Computed values

DFT-r2SCAN predicts that Mo2TiV [F-43m] has a CIE 1976 lightness of 80, an a* value of -1, a b* coordinate in CIELAB colour space of 1 and a C* (CIELAB color) of 2.

DFT-r2SCAN gives AsF6Rb3 [R3] an electron density-of-states effective mass of 5.7 m0, an effective density of states in the conduction band at 300 K of 3.5e+20 per cm³, an energy distance from the lowest conduction band to the next of 0.54 eV, a m_h of 16 m0, a DOS effective mass m*_DOS (holes) of 20 m0 and a N_V (300 K) of 2.3e+21 per cm³.